Computed values

[PET-OMAD-S (machine-learned potential)] CdLi2SiTe3Se [Cm]: modulus of rigidity (Hill average) = 11.76 GPa, Hill-averaged Young's modulus = 31.28 GPa, highest Γ-point phonon frequency of the simulation cell = 398.9 1/cm, energy of mixing ΔE_mix (reference states: Li2CdSiSe4 and Li2CdSiTe4, both in space group I-42m) = 2.895 meV per atom, polycrystalline Poisson's ratio ν (Hill average) = 0.330, v_L (polycrystal) = 3.179 km/s
[MACE-MPA-0 (machine-learned potential)] Ga3AlO4 [C2]: atomic volume = 13.4 Å³ per atom
[PBEsol] ScVO3 [R-3], (11-20) surface, 5.1 Å film: density of states within about 0.2 eV of the Fermi energy = 0.394 states/eV per atom, spin polarization ratio near the Fermi energy = 79.51 %, largest on-site spin moment = 1.693 Bohr magnetons
[r2SCAN+D3(BJ)] Hf2Se3Te [P3m1], neutral Se vacancy (site 4 of 6), 36 atoms per supercell, pure elements as reference: formation enthalpy = 4.26 eV
[r²SCAN] SnRh2BaAs [I4mm], Zn-for-As substitution, on 1 of 5 sublattice sites: a = 4.234 Å, unit-cell edge length c = 12.90 Å, average distance from the dopant site to its 4 nearest neighbors = 2.515 Å, per-atom volume change ΔV/V_0 = -1.321 %
[r²SCAN] ZnMgLi2N2 [R3m], neutral Li vacancy (site 1 of 2), 24 atoms per supercell, pure elements as reference: formation enthalpy = 2.06 eV
[HSE12s] Ni5Pt6P [Immm], (001) surface plane, t_film = 17.2 Å (remark: doubtful: it includes the strain energy of another functional's geometry): specific surface energy = 1.34 J m-2
[TASK] InCrHf2 [P4/mmm], (110) surface plane, t_film = 11.5 Å (remark: doubtful): vacuum work function = 4.03 eV
[PBEsol] Na3Rb2Br5 [C2/m]: theoretical band gap E_g = 3.88 eV
[TASK] AuCuRb2Cl6 [I4/mmm]: theoretical largest gap near E_F = 2.501 eV
[r2SCAN+rVV10] CrRh3 [Pm-3m], Mo substituting for Cr, 1 in 8: ΔE_sub = -0.44 eV
[HSE06] RuCoYGe2 [I-4m2], (100) surface plane, t_film = 8.1 Å: vacuum work function = 4.47 eV
[HSE06] BaTiAs2O8 [C2/m], Si substituting for As, 1 in 8 (remark: doubtful: two programs disagree under PBEsol): ΔE_sub = -2.33 eV
[r²SCAN] Ba2Au6AgZn [C2/m], (010) surface, 10.3 Å film: vacuum work function = 3.97 eV
[SevenNet-l3i5 (machine-learned potential)] NbTa4C5 [I4/m], (001) surface plane, t_film = 8.9 Å: specific surface energy = 1.51 J m-2
[WC] ZnCa3 [Cmcm], neutral Zn self-interstitial, 24-atom cell, Ca-rich growth conditions (remark: doubtful: it includes the strain energy of another functional's geometry): formation enthalpy = 0.33 eV
[HSE06] CoCl3 [C2/m]: CBM effective mass = 1.98 mₑ
[PBEsol] In3P2As [C2], (100) surface plane, t_film = 12.6 Å: specific surface energy = 0.65 J m-2
[rVV10] TaSrNO2 [I4cm], neutral N vacancy, 40 atoms per supercell, pure elements as reference (remark: doubtful: it includes the strain energy of another functional's geometry): formation enthalpy = 3.37 eV
[PET-OMat-S (machine-learned potential)] Pt4Mo [I4/m], (100) surface plane, t_film = 12.4 Å: specific surface energy = 2.40 J m-2
[r2SCAN-L] orthorhombic magnesium silicon nitride [Pna21], Sb-for-Mg substitution, with 12.5% antimony: net spin magnetic moment per cell = 1 Bohr magnetons, largest on-site spin moment = 0.294 Bohr magnetons
[AM05] La2AlSi [P21/m], (010) surface, 12.2 Å film (remark: doubtful: it includes the strain energy of another functional's geometry): specific surface energy = 1.15 J m-2
[HSE06] SnGe4 [C2/m], Al-for-Sn substitution, on 1 of 6 sublattice sites: density of states within about 0.4 eV of the Fermi energy = 0.057 states/eV per atom
[LDA] Ga2Sc6N [Fm-3m], Hg-for-Ga substitution, on 1 of 8 sublattice sites (remark: doubtful: it includes the strain energy of another functional's geometry): ΔE_sub = -0.12 eV
[HSE12] GaHf2C [R-3m]: theoretical band gap E_g = 0.00 eV
[HSEsol] Al2CuAg3 [P4mm], (110) surface plane, t_film = 6.4 Å: density of states within about 0.2 eV of the Fermi energy = 0.271 states/eV per atom
[PBEsol] Al4GaN5 [I4/m], (110) surface plane, t_film = 13.7 Å: valence band maximum below the vacuum level = 5.20 eV
[MS0] CoPtNi3Al3 [Pm], neutral Ni vacancy (site 1 of 3), 24-atom cell, from the pure elements (remark: doubtful: it includes the strain energy of another functional's geometry): formation enthalpy = 1.08 eV
[PET-OMat-S (machine-learned potential)] Pd3NiCo12 [P-6m2]: modulus of rigidity (Hill average) = 84.49 GPa, Hill-averaged Young's modulus = 218.7 GPa, elastic stiffness constant C11 = 305.6 GPa, elastic stiffness constant C12 = 130.2 GPa, elastic stiffness constant C13 = 99.01 GPa, elastic stiffness constant C33 = 325.1 GPa
[PBEsol] Ta2HfGe2 [P4/mbm]: density of states within about 0.2 eV of the Fermi energy = 0.259 states/eV per atom
[r²SCAN] Fe4TaHf [F-43m]: density of states within about 0.4 eV of the Fermi energy = 0.700 states/eV per atom, spin polarization ratio near the Fermi energy = 0.26 %, largest on-site spin moment = 2.362 Bohr magnetons
[HSEsol] B2 RuV, Pb-for-Ru substitution, on 1 of 16 sublattice sites: density of states within about 0.4 eV of the Fermi energy = 0.857 states/eV per atom